A surface Mo atom (bonded to O and 10 Mo, and to S of the adsorbate; 1.1 Å below the adsorbate-free surface's top heavy atom) beside reacted EtSH (split into C2H5S (on Mo) and H (on Mo)) on Mo(110) slab with a p(2×1) array of O adatoms in threefold-coordinated hollows (½ monolayer) (coverage = 0.89/nm2) was studied in PBEsol ΔSCF on r2SCAN+rVV10 geometries (remark: its lab check passed, but had no case like this; other products may be lower), where its core-level Mo 3d5/2 binding energy (from the Fermi level, calibrated to one measured line) equals 228.05 eV and its core-level Mo 3d5/2 binding-energy shift (relative to the substrate's own line) equals 0.16 eV. RuO4 adsorbed on a full inhibitor layer of acetic acid (bound by AcOH + NH2* → C2H3O2* + NH3; 4.3 per nm²) on amorphous Si3N4 with 4.3 NH2 and 4.3 NH per nm² (1.16 nm² cell, gas at 10 Pa) was studied in transition-state theory on rev-vdW-DF2//r2SCAN+rVV10 (remark: not checked against measurements; one patch of a glass that a learned potential made; the slab has a lower form; with estimated vibrations), where its log10 of the equilibrium fractional coverage by the intact molecule, ignoring reactions (250 °C) equals -7.0. An O atom (bonded to 1 In, 1 Ga and 2 Zn; 3.77 Å from the defect) at interstitial H (charge +1; as a hydroxyl; nearest metals Zn at 2.3 Å, Zn at 2.4 Å, In at 2.7 Å, In at 2.8 Å and Ga at 2.9 Å) in amorphous In-Ga-Zn oxide (In:Ga:Zn = 4:2:3) was studied in HSE06 on r2SCAN geometries (remark: such values missed their lab check; a learned potential made the glass; the structure isn't a minimum in HSE06; includes a lasting rearrangement of the glass), where its quadrupole coupling C_Q of ¹⁷O equals 5.51 MHz. Within r2SCAN+rVV10, orthorhombic Pca2₁ HfO2 (-2% biaxially strained (111) film, homogeneous polarization reversal by polar/spacer layer interchange) is found to have a volume per cation site (at the transition state) of 33.00 Å³ and a calculated band gap (at the transition state) of 5.33 eV. An O atom (bonded to 2 In, 1 Ga and 1 Zn; 3.74 Å from the defect) at interstitial H (charge +1; as a hydroxyl; nearest metals Zn at 2.2 Å, Ga at 2.4 Å, In at 2.7 Å, Ga at 2.8 Å and In at 2.9 Å) in amorphous InGaZnO4 was studied in HSE06 on r2SCAN geometries (remark: such values missed their lab check; a learned potential made the glass), where its quadrupole coupling C_Q of ¹⁷O equals 2.90 MHz. The band of the O-H stretch of hydrogen-bonded OH bonded to Si (the highest in wavenumber of 3 such; one mode per cell) at the reacting site after the step O-H* + Hf(NEtMe)4 → O-Hf(NEtMe)3* + HNEtMe on amorphous SiO2 with 4.1 OH per nm² (1.5 nm² cell) was studied in r2SCAN+rVV10 (remark: not checked against measurements; one small patch, and a learned potential made the glass; the product may have lower forms), where its infrared intensity (per cell, field normal to the surface) equals 19 km/mol. Calcium in an interstitial position in diamond cubic elemental silicon [No. 227] (charge +1, spin 1/2, about C3v symmetry, nucleus: Si with 4 Si at 2.35 to 2.36 Å, 5.98 Å from the atom with the most spin, mean of 3 alike) was studied in DD-PBE0 on HSE06 geometries (remark: probably depends on the cell's size; the isotropic part lacks core polarization), where its isotropic ²⁹Si hyperfine coupling a equals -24.4 MHz and its axial ²⁹Si hyperfine coupling b (A∥ = a + 2b) equals -0.36 MHz. Within harmonic transition-state theory on r2SCAN+rVV10//rev-vdW-DF2, the surface reaction CH2NH_ads → CH2N_ads + H_ads on single-crystal Ru(10-11) (remark: the same calculation in rev-vdW-DF2 missed its lab check on barriers) is found to have a log10 of the forward rate constant in s⁻¹ (200 °C) of 2.9, a log10 of the forward rate constant in s⁻¹ (300 °C) of 4.8, a log10 of the forward rate constant in s⁻¹ (400 °C) of 6.1, a log10 of the backward rate constant in s⁻¹ (300 °C, per site at unit coverages) of 0.9 and a log10 of the reaction probability per collision from the gas (300 °C) of 0.0. An In atom (bonded to 5 O and 1 H; to 5 O without the defect; 1.85 Å from the defect) at an O vacancy holding one H (charge +1; as H on metal; the missing O was bonded to 2 In and 1 Ga; nearest metals In at 1.8 Å, In at 2.0 Å, Ga at 2.8 Å, In at 3.6 Å and Ga at 3.7 Å) in amorphous In-Ga oxide (In:Ga = 1:1) was studied in DFT-r2SCAN (remark: such values missed their lab check, which had only other elements; a learned potential made the glass; includes a lasting rearrangement of the glass), where its quadrupole coupling C_Q of ¹¹⁵In equals -239 MHz and its field-gradient asymmetry η equals 0.89. Within B2GP-PLYP-D3(BJ)//ωB97X-D3(BJ), the gas-phase dissociative electron attachment e⁻ + Hf(NMe2)2(OiPr) → Hf(NMe2)2 + OiPr⁻ (remark: not checked against measurements) is found to have a thermochemical threshold energy at 0 K of 3.34 eV. interstitial H in a non-crystalline In-Ga-Zn mixed oxide (In:Ga:Zn = 5:1:3 by moles of metal) (average of all samples) was studied in HISS (remark: a learned potential made the glass; the activation energy is too high, to judge by measurements), where its long-range migration barrier from the deepest site (charge +1) equals 1.61 eV. Within PBE0-D3(BJ), the gas-phase reaction SnCl4 → SnCl3 + Cl is found to have a bond dissociation enthalpy at 298 K of 341.0 kJ/mol and a reaction entropy at 298 K and 1 bar of 149 J/(mol K). Within HSE06-D3(BJ)//r2SCAN+rVV10, the etch step (*Ge)2(*GeH)GeF + HCl(g) → (*Ge)2GeClF + *GeH2 (HCl breaking the Ge-Ge dimer bond) on Ge(100)-(2×1), with one H on each dimer atom (1.28 nm² cell) (remark: not checked against measurements) is found to have an adsorption energy before reaction (negative if bound) of -0.36 eV and a reaction energy (from the separated reactants to the product) of -0.76 eV. Within r2SCAN-D4/SMD//B3LYP-D4 with no outer waters, the aqueous-phase ligand exchange [Cu(H2O)4]⁺ + C3H3N2⁻ → [Cu(C3H4N2)(OH)] + 3 H2O (ligand, in any protonation state: pyrazole) (remark: the same calculation in ωB97M-V/SMD missed its lab check; the method's mean absolute error on like measurements is 8.8 log units) is found to have a log10 of the binding constant at 25 °C of 22.0. Within r2SCAN+rVV10//rev-vdW-DF2, the dissociation of cyclo[CH(SiCl)CHCHCHCH]* into cyclo[CH(Si)CHCHCHCH]* and Cl* on the Si-terminated (112) surface of tetragonal MoSi2 (remark: the same calculation in rev-vdW-DF2 missed its lab check; the surface itself rearranges) is found to have an activation barrier from the adsorbed reactant of 0.48 eV. Within r2SCAN+rVV10, a surface Co atom (bonded to 9 Co, and to C of the adsorbate; 0.1 Å above the adsorbate-free surface's top heavy atom) beside reacted MgCp2 (split into C5H5Mg (on Co) and C5H5 (on Co)) on clean Co(0001) (coverage = 1.19/nm2) (remark: other products may be lower) is found to have a shortest bond length Co-Co of 2.43 Å, a longest bond length Co-Co of 2.53 Å and a bond length Co-C (to the adsorbate) of 2.01 Å.